First-principles data

We ran r²SCAN on a (20$\bar{1}$)-oriented surface of intermetallic Y$_{2}$NiIr (P2$_{1}$/m, No. 11) (no spin) and found that its surface energy is 1.19 J/m2.

We ran HSE06 on sodium silver chromium oxide (Na$_{2}$AgCr$_{2}$O$_{8}$) (P$\bar{1}$, No. 2) and found that its computed direct band gap is 1.90 eV and its calculated density is 3.19 g/cm^3.